| Compound | Symmetry | Case | Method | Remark | Defect formation enthalpy ΔHf [eV] |
|---|---|---|---|---|---|
| WMoS3Te | P3m1 | neutral missing W atom (VW), 24-atom host supercell, chemical potentials taken from the elemental phases | DFT-LDA | doubtful: it includes the strain energy of another functional's geometry | 3.24 |
| HfSn2Se6 | C2/m | neutral missing Se atom (VSe) (next to 1 Hf and 2 Sn), 27-atom host supercell, chemical potentials taken from the elemental phases | PET-MAD-S 1.6 (machine-learned potential) | doubtful: it includes the strain energy of another functional's geometry | 1.72 |
| In3Al3As5Sb | Cm | neutral missing As atom (VAs) (next to 2 Al and 2 In), 36-atom host supercell, chemical potentials taken from the elemental phases | MACE-MPA-0 (machine-learned potential) | - | 2.35 |
| KMo3Se3 | P6_3/m | neutral missing Mo atom (VMo), 28-atom host supercell, chemical potentials taken from the elemental phases | DFT-LDA | doubtful | 2.22 |
| SnSi4C5 | R3m | neutral antisite Sn on the Si sublattice (SnSi) (site 1 of 4), 40-atom host supercell, chemical potentials taken from the elemental phases | DFT (PBEsol) | - | 2.45 |
| Bi3Sb3Se4Te5 | P1 | neutral Bi-on-Te antisite (next to 1 Bi and 2 Sb), 30-atom cell, from the pure elements | PET-OMAD-S+D3(BJ) (machine-learned potential) | - | 0.36 |
| HfTiS4 | Pc | neutral antisite Hf on the Ti sublattice (HfTi), 24-atom host supercell, chemical potentials taken from the elemental phases | DFT (PBE) | - | -0.94 |
| Ga4TeSe2S | P3m1 | neutral Ga-on-S antisite, 32-atom cell, from the pure elements | PET-OMat-S+D3(BJ) (machine-learned potential) | - | 2.72 |